Calculated properties

Task: estimate the r²SCAN result for an O atom (bonded to 1 In, 1 Ga and 1 Zn; 3.94 Å from the defect) at interstitial H (charge -1; as a hydroxyl; nearest metals Ga at 2.3 Å, Zn at 2.6 Å, In at 2.8 Å, In at 2.8 Å and Zn at 2.9 Å) in a-InGaZnO<sub>4</sub> at a low density of 5.53 g/cm³ (remark: such values missed their lab check; a learned potential made the glass; it may ionize in a larger cell; metals trap two of the electrons, and in HSE06 such forms are almost never as stable as charge +1; includes a lasting rearrangement of the glass).
Answer: C_Q(¹⁷O) 3.87 MHz and quadrupole asymmetry parameter η 0.69

Q: What does harmonic transition-state theory on r²SCAN+rVV10//rev-vdW-DF2 give for cyclo[CH(CH<sub>2</sub>CH<sub>3</sub>)CH<sub>2</sub>CH<sub>2</sub>CH<sub>2</sub>CH<sub>2</sub>]* → cyclo[C(CH<sub>2</sub>CH<sub>3</sub>)CH<sub>2</sub>CH<sub>2</sub>CH<sub>2</sub>CH<sub>2</sub>]* + H* on δ-Ni<sub>2</sub>Si(100) with Ni termination, lattice axes ordered b < a < c (remark: the same calculation in rev-vdW-DF2 missed its lab check on barriers)?
A: The log10 of the forward rate constant in s⁻¹ at 200 °C is 4.2, the log10 of the forward rate constant in s⁻¹ at 300 °C is 5.6, the log10 of the forward rate constant in s⁻¹ at 400 °C is 6.5, the base-10 logarithm of the per-site reverse rate constant in s⁻¹ at 300 °C and unit coverages is 7.4 and the log10 of the reaction probability per incident gas molecule at 300 °C is -2.4.

Q: What does r²SCAN give for selenium at the oxygen position in monoclinic HfO<sub>2</sub> (P2<sub>1</sub>/c, No. 14) (on the O site with 3 Hf neighbours at a mean 2.08 Å, net spin 0 μB at charge 0 and 1 μB at charge -1) (remark: one charge would lose its carrier to a band; the host also self-traps holes; such energies were too low in their lab check)?
A: The vertical emission energy for radiative hole capture at charge state -1 is 3.94 eV.

Task: estimate the ωB97M-V/SMD//B3LYP-D4 result for the aqueous substitution reaction between H<sub>3</sub>PO<sub>4</sub> and Ta(O)(OH)<sub>2</sub>(NHTa(O)(OH)<sub>2</sub>) yielding Ta(O)(OH)<sub>2</sub>(OP(O)(OH)<sub>2</sub>) and Ta(O)(OH)<sub>2</sub>(NH<sub>2</sub>) (undissociated molecules at 1 mol/L in pure water, no explicit solvent) (remark: checked against only a few measurements).
Answer: Gibbs free energy change for the reaction at 25 °C -46.8 kJ mol⁻¹ and E<sub>el</sub>(products) − E<sub>el</sub>(reactants) -58.0 kJ mol⁻¹